DFT results

SiH3(NMe2) adsorbed on bare W(110) (coverage 0.88 per nm², intact) was studied in rev-vdW-DF2, where its shortest bond from adsorbate Si to surface W equals 2.56 Å.